DFT results

According to r2SCAN+rVV10, LuOBr [P4/nmm, no. 129] (at 300 K) has a phonon thermal conductivity in the a direction inside one 100 nm grain of 6.4 W/m·K, a lattice thermal conductivity along the b axis within a single 100 nm grain of 6.4 W/m·K and a lattice thermal conductivity along the c axis within a single 100 nm grain of 0.53 W/m·K. At the r²SCAN level, monazite-type BiPO₄ [P2₁/c, no. 14] shows a distance to the convex hull of 0.0 meV per atom, a cohesive energy of the solid of 4.93 eV per atom, a mass per unit volume of 6.80 g/cm^3 and a SOC-corrected formation energy of -1.992 eV per atom. Experimentally, it has a formation enthalpy of -1173 kJ/mol, or -2.026 eV/atom (monoclinic). Experimentally, BiPO4 (P21/m) has a density of 6.323 g/cm³. According to r2SCAN + SOC, CuScTe₂ [R3m, no. 160] (remark: The undoped crystal's own electrons and holes change the coefficient by 10 μV/K or more up to 10¹⁹ per cm³ at 300 K, up to 10²⁰ at 600 K and up to 10²⁰ at 900 K, and the second set's often at heavier doping and lower temperature too. Those values, of which some even have their sign reversed, hang on the overlap, and on giving electrons and holes the same relaxation time. r2SCAN can close a real gap. HSE06 gives these bands a gap of 0.40 eV) has an a-axis electrical conductivity per relaxation time σ/τ of the undoped material at 300 K of 3.0 ×10¹⁸ per Ω m s, an a-axis electrical conductivity per relaxation time σ/τ of the undoped material at 600 K of 6.9 ×10¹⁸ per Ω m s, an a-axis electrical conductivity per relaxation time σ/τ of the undoped material at 900 K of 12 ×10¹⁸ per Ω m s, an intrinsic electrical conductivity in the c direction divided by the relaxation time at 300 K of 1.7 ×10¹⁸ per Ω m s, an intrinsic electrical conductivity in the c direction divided by the relaxation time at 600 K of 5.1 ×10¹⁸ per Ω m s and an intrinsic electrical conductivity in the c direction divided by the relaxation time at 900 K of 9.2 ×10¹⁸ per Ω m s. According to r2SCAN + SOC, Ag₂BiScS₄ [P2/m, no. 10] (remark: The undoped crystal's own electrons and holes change the coefficient by 10 μV/K or more up to 10¹⁸ per cm³ at 900 K, and the second set's often at heavier doping and lower temperature too. Those values hang on the gap, and on giving electrons and holes the same relaxation time. r2SCAN usually makes a gap too narrow. HSE06 gives these bands a gap of 1.15 eV) has an undoped thermopower at 600 K with ∇T along the direction of best electrical conduction of 436 μV K⁻¹, an undoped thermopower at 900 K with ∇T along the direction of best electrical conduction of 299 μV K⁻¹, an intrinsic S at T = 600 K along the principal axis with the second-largest σ of -260 μV K⁻¹, an intrinsic S at T = 900 K along the principal axis with the second-largest σ of -5 μV K⁻¹, an undoped Seebeck coefficient along the third-best conducting direction at 600 K of 215 μV K⁻¹ and an undoped Seebeck coefficient along the third-best conducting direction at 900 K of 226 μV K⁻¹. According to r2SCAN+U and HSE06, MnSnGeO6 [P42nm] has a centre of the most intense infrared absorption band of 486 1/cm, an I_IR of the strongest band of 2939 km/mol, a total intensity of the IR-active modes of 9299 km/mol and a highest polar longitudinal optical phonon frequency of 795 1/cm. At the r²SCAN level, Gd₂Si₂O₇ [P2₁/c, no. 14] shows an rms vibrational amplitude of gadolinium along a single axis at T = 298 K of 0.074 Å, an rms vibrational amplitude of silicon along a single axis at T = 298 K of 0.067 Å and an rms vibrational amplitude of oxygen along a single axis at T = 298 K of 0.096 Å. At the r2SCAN and r2SCAN+rVV10 level, Sr₂AlGeAs [P2₁/m, no. 11] shows a static k value of 20.1. At the HSE06 + SOC level, mobile electrons in Zn₄B₆O₁₃ [I4̄3m, no. 217] shows a Seebeck coefficient S at T = 300 K and doping concentration 1e+18 cm⁻³ of -436 μV K⁻¹, a Seebeck coefficient S at T = 300 K and doping concentration 1e+19 cm⁻³ of -243 μV K⁻¹, a Seebeck coefficient S at T = 300 K and doping concentration 1e+20 cm⁻³ of -87 μV K⁻¹ and a Seebeck coefficient S at T = 300 K and doping concentration 1e+21 cm⁻³ of -20 μV K⁻¹.